According to EAM (force field), intermetallic MoNi5 [No. 65] (at p = 4 GPa) (remark: without LO-TO splitting) has an ω_max(Γ) of 325 cm-1. At the PBEsol level, InGaN2 [Pmn21] (remark: without LO-TO splitting) shows an ω_max(Γ) of 647 cm-1. At the r²SCAN+rVV10 level, Ca2Ge4AsP3 [Pm] (remark: without LO-TO splitting) shows an ω_max(Γ) of 310 cm-1. According to r2SCAN, GaHCl [No. 139] (remark: without LO-TO splitting) has an ω_max(Γ) of 4391 cm-1.